Computed values

We ran HSE06 on r²SCAN geometries on nitrogen replacing silicon at the carbon-core 90° Shockley partial basal dislocation in SiC (P6₃mc) (4H polytype, Burgers vector 1/3⟨1-100⟩, line along ⟨11-20⟩, glide plane (0001), core structure: glide set, with the double-period reconstruction, one defect per 12.3 Å of line) (remark: the same calculation in r2SCAN missed its lab check in Si) and found that its binding energy to the dislocation (positive if they attract, Fermi level at mid-gap, charge 0 at the core and +1 in the bulk) is 1.72 eV, its binding energy to the dislocation (positive if they attract, charge +1) is 1.60 eV, its binding energy to the dislocation (positive if they attract, charge 0) is 1.98 eV and its binding energy to the dislocation (positive if they attract, charge -1) is 1.97 eV.
When substitutional Cr on the Si site at the 30° Shockley partial dislocation in Si (Fd-3m) (Burgers vector 1/6⟨112⟩, line along ⟨110⟩, glide plane (111), core structure: glide set, with its core atoms paired along the line, one defect per 15.4 Å of line) is calculated with dielectric-dependent r²SCAN hybrid on r²SCAN geometries (remark: the same calculation in r2SCAN missed its lab check), the binding energy to the dislocation (positive if they attract, Fermi level at mid-gap, charge -1 at the core and 0 in the bulk) is 0.59 eV.